DFT results

* β-Ga<sub>2</sub>O<sub>3</sub>(010) slab with a fluorinated surface holding 11.6 F per nm², reaction Ga* + 3 F* + 3 C2H6(g) → Ga vacancy + Ga(C2H5)3(g) + 3 HF(g) at a top Ga atom (originally bonded to 3 F and 2 O), cell area 1.37 nm²: r2SCAN+rVV10 (remark: this method missed its lab check on which materials etch; the surface is metastable, as it has a lower form) overall reaction energy per atom removed 8.17 eV
* ligand substitution [Zn(H<sub>2</sub>O)<sub>6</sub>]²⁺ + C<sub>4</sub>H<sub>4</sub>NO<sub>2</sub>⁻ ⇄ [Zn(C<sub>4</sub>H<sub>4</sub>NO<sub>2</sub>)(H<sub>2</sub>O)<sub>5</sub>]⁺ + H<sub>2</sub>O in aqueous medium, ligand, in any protonation state: succinimidate: r2SCAN-D4/SMD//B3LYP-D4 with no outer waters (remark: the same calculation in ωB97M-V/SMD missed its lab check; the method's mean absolute error on like measurements is 8.8 log units) log10 K<sub>assoc</sub> at T = 25 °C 10.4
* NH<sub>2</sub>/NH-terminated amorphous Si<sub>3</sub>N<sub>4</sub> (4.3 NH<sub>2</sub>/nm², 4.3 NH/nm²), reaction [C2H3O2]* + Ru(dmpd)2 → dmpd* + [C2H3O2]Ru(dmpd) (Ru(dmpd)2 = bis(2,4-dimethylpentadienyl)ruthenium) at a full inhibitor layer of acetic acid (bound by AcOH + NH2* → C2H3O2* + NH3; 4.3 per nm²), less one molecule per cell,, at a gas pressure of 10 Pa, in a 1.16 nm² simulation cell: transition-state theory on r2SCAN+rVV10 (remark: not checked against measurements; from a constrained structure, not a true saddle; its edge-sharing tetrahedra may be unusually reactive; one patch of a glass that a learned potential made; the slab has a lower form; with estimated vibrations) log10 A (s⁻¹), reaction from the adsorbed state, 250 °C 12.9, log10(k/s⁻¹) from the adsorbed state at 250 °C -30.7
* gas-phase proton-transfer reaction TiI₄ + N₂H₄ → Ti(NH₂NH)I₃ + HI: CCSD(T)//ωB97X-D3(BJ) (remark: the same calculation in ωB97M-V missed its lab check on activation energies; its basis overbinds saddles with such heavy atoms, so the barrier is probably too low) enthalpy change at 298 K from the separated reactants to the singlet activated complex of step 1 of 2 -18.0 kJ/mol
* bare (100) face of TiN, reaction [C2H6N]* + Mo(C6H6)2 → [C2H6N]Mo(C6H6)* + C6H6 at a full inhibitor layer of bis(dimethylamino)dimethylsilane (bound by SiMe2(NMe2)2 → SiC4H12N* + C2H6N*; 1.1 per nm²), less one molecule per cell,, supercell area of 1.78 nm²: rev-vdW-DF2//r2SCAN+rVV10 (remark: not checked against measurements; a structure isn't fully relaxed; its electronic state is in doubt) final-state energy with products adsorbed, relative to reactants at infinite separation -1.03 eV, ΔE<sub>rxn</sub> (separated reactants → separated products) -0.59 eV
* Ni<sub>5</sub>La<sub>2</sub>C<sub>3</sub> in P4/mbm, DFT-r2SCAN optimised crystal structure: PBEsol + Boltzmann transport with a constant mean free path (remark: the same calculation in r2SCAN missed its lab check) 295 K Hall concentration (unsigned, from the mean Hall coefficient) 0.258 ×10²² cm⁻³, Hall mobility per nanometre of carrier mean free path (T = 295 K) 3.45 cm2/V·s
* initially bare InP(110), after adsorbing 0.7 HCl per nm², 1.47 nm² cell: r2SCAN+rVV10 (remark: this method missed its lab check on level shifts) E<sub>HOMO</sub> of the slab's top half (vs. vacuum level) -5.71 eV, LUMO level of the upper half of the slab relative to vacuum -4.24 eV
* the transition state for diffusion of O into the Al/Ni-terminated NiAl(110) surface, 1.4 O atoms/nm², between its most stable site up to 2.15 Å deep and that 2.15 to 4.3 Å deep: rev-vdW-DF2 net charge on oxygen (Bader partitioning) -1.59 e
* elementary step Al(CH<sub>3</sub>)I<sub>2</sub>* + * → Al(CH<sub>3</sub>)I* + I* on Mo(110): rev-vdW-DF2 (remark: this method puts whole depositions too far uphill; a bond is so stretched that an adsorbate may be little more than its pieces; a pose with a barely broken bond is lower; an adsorbate has partly split) surface reaction energy ΔE, each adsorbate in its own cell -0.18 eV
* a vacancy of N at the 180° domain wall on (21-30) in wurtzite AlN, an IDB* with a kink every 2½ cells, whose step moves those kinks, charge +1, one defect per 82 Å² of wall: r2SCAN+rVV10 (remark: not checked against measurements) domain-wall propagation barrier in the absence of the defect, at equal wall area 1.025 eV
* gas-phase reaction Sr(iPr-amd)2 + H2O → Sr(OH)(iPr-amd) + HiPr-amd, iPr-amd: N,N'-diisopropylacetamidinato: transition-state theory on ωB97M-V//PBE0-D3(BJ) (remark: not checked against measurements; the saddle lies below the separated products; the reactants first form a complex; the barrier from the reactants' complex may be much higher; at the collision or kT/h limit) log10 of the pseudo-first-order rate coefficient (s⁻¹) at 400 °C under 100 Pa of the co-reactant 6.9
* reaction of [Pb(H<sub>2</sub>O)<sub>6</sub>]²⁺ with CH<sub>2</sub>N<sub>5</sub>⁻ in water to give [Pb(CH<sub>2</sub>N<sub>5</sub>)(H<sub>2</sub>O)<sub>4</sub>]⁺ and 2 H<sub>2</sub>O, ligand, in any protonation state: 5-aminotetrazolate: r2SCAN-D4/SMD//B3LYP-D4 with no outer waters (remark: the same calculation in ωB97M-V/SMD missed its lab check; the method's mean absolute error on like measurements is 8.8 log units) log10 K<sub>assoc</sub> at T = 25 °C 6.3
* 4H-SiC in P63mc, Br on C's site, on the 2b site with 4 Si neighbours at a mean 1.88 Å, with the pure elements as reservoirs: rev-vdW-DF2 with HSE06 band edges (remark: not converged with the cell's size; an unsure finite-size correction; not checked against measurements) formation energy (E<sub>F</sub> = E<sub>g</sub>/2) 6.45 eV, equilibrium charge state for a mid-gap Fermi level 3 e
* Si(001) with an overlayer of Al<sub>2</sub>O<sub>3</sub>, O atom (bonded to 1 Si at 1.61 Å and 1 Al at 1.74 Å with an angle of 168°; 3.3 Å from the defect's centre; 1.2 Å into the amorphous Al2O3 from the interface) at a Si dangling bond (backed by three Si) (charge 0; spin moment 1 μB; 0.6 Å into the Si from the interface) in a stack: r2SCAN ΔSCF on HSE06 geometries (remark: atoms' shifts narrowly missed their lab check; one small model of the interface; the mean of any spin-split line) O 1s BE shift vs. the same atom without the defect -0.03 eV
* neutral As atom interacting with a neutral Ba atom in vacuum, sign convention: + for a positive Ba end, state: lowest found: scalar-relativistic r2SCAN μ at 0.7 Å separation 0.64 D, μ at 0.8 Å separation 1.24 D, μ at 0.9 Å separation 2.21 D, μ at 1 Å separation 3.04 D, μ at 1.1 Å separation 3.42 D, μ at 1.2 Å separation 3.47 D
* CH<sub>3</sub>CH<sub>2</sub>I_ads on cobalt (0001): r2SCAN+rVV10//rev-vdW-DF2 (remark: the same calculation in rev-vdW-DF2 missed its lab check on binding energies) harmonic ΔG<sub>ads</sub> at 200 °C, 10 Pa 0.00 eV, harmonic ΔG<sub>ads</sub> at 300 °C, 10 Pa 0.25 eV, harmonic ΔG<sub>ads</sub> at 400 °C, 10 Pa 0.49 eV
* fluorine-passivated Si(100)-2×1 surface with one fluorine atom on each dimer atom, etch step F2(g) → F (on a further Si) + F (on the site's neighbour Si and the site's own Sn), with the surface's Si-Sn (the named bond) parted (the first reaction of F2 near the Sn-Si back bond of (*Si)2SnF2; once the site has reacted with 1 F2; Sn in place of the reacting Si atom), in-plane cell area of 1.18 nm²: RPBE//r2SCAN+rVV10 (remark: not checked against measurements) adsorption energy of the pre-reaction complex (negative if exothermic) 0.21 eV, ΔE (separated reactants → product) -5.04 eV
* formation of SiH<sub>3</sub>SiH<sub>2</sub>* and HF* from Si<sub>2</sub>H<sub>6</sub>* and F* on the Si-terminated (011) facet of MnP-type RhSi (b < a < c setting): optB88-vdW//rev-vdW-DF2 (remark: the same calculation in rev-vdW-DF2 missed its lab check; the barrier may be far too high, as the path may not begin at the reactant's lowest pose; probably too high; only an estimate, as no saddle converged) barrier height from the separately adsorbed reactants 1.07 eV
* gaseous BMe2(OtBu)⁺, doublet, cation of: (tert-butoxy)dimethylborane: ωB97X-D3(BJ) energy of zero-point vibrations 5.494 eV
* O atom adsorbed on Ir(111) at an O precoverage of 7.4 nm⁻², A = 1.61 nm²: r2SCAN+rVV10//rev-vdW-DF2 (remark: the same calculation in rev-vdW-DF2 missed its lab check on clean surfaces; the clean surface's cell may differ in width) change in adsorption energy relative to the clean surface (positive = weaker binding) 0.70 eV
* low-density a-InGaZnO<sub>4</sub> model with ρ = 5.24 g·cm⁻³, Zn atom (bonded to 4 O; to 5 O without the defect; 2.29 Å from the defect) at an O vacancy (charge 0; the missing O was bonded to 2 In and 2 Zn; nearest metals In at 1.5 Å, Zn at 2.3 Å, In at 2.3 Å, Zn at 3.3 Å and Ga at 3.4 Å): r2SCAN meta-GGA (remark: not checked against measurements; a learned potential made the glass; with the core hole its sign may differ) Zn 1s binding energy shift in the initial-state approximation, relative to the Zn mean in the pristine film 0.61 eV, change in the atom's initial-state Zn 1s binding energy on introducing the defect 0.57 eV
* gas-phase dissociative ionization e⁻ + ZnCl2(SMe2) → ZnCl2⁺ + Me2S + 2 e⁻: r2SCAN-D4//ωB97X-D3(BJ) (remark: not checked against measurements) thermochemical reaction threshold ΔE(0 K) 12.08 eV
* the reaction cyclo[CH2CH2CH2CHCH2CH2CHCH]* → cod* + H* on Al/Ir-terminated IrAl(110), cod: 1,5-cyclooctadiene: harmonic transition-state theory on r2SCAN+rVV10//rev-vdW-DF2 (remark: the same calculation in rev-vdW-DF2 missed its lab check on barriers; the barrier may be too low, as DFT didn't follow the whole path) log10(k<sub>1</sub>/s⁻¹), forward step, T = 200 °C 8.5, log10(k<sub>1</sub>/s⁻¹), forward step, T = 300 °C 9.3, log10(k<sub>1</sub>/s⁻¹), forward step, T = 400 °C 9.9, log10 of the reverse rate coefficient in s⁻¹ per surface site at 300 °C, for unit coverages of the reacting species 1.3
* V_O defect in the interface region of a-HfO<sub>2</sub> on a-In<sub>2</sub>O<sub>3</sub>, 2.4 angstroms inside the In<sub>2</sub>O<sub>3</sub> (amorphous) from interface 1: HSE06 hybrid DFT (remark: one site in one model; shallow levels aren't counted; a lower structure may be missing) most stable charge state over the full E<sub>F</sub> range of the a-In<sub>2</sub>O<sub>3</sub> bandgap 2 e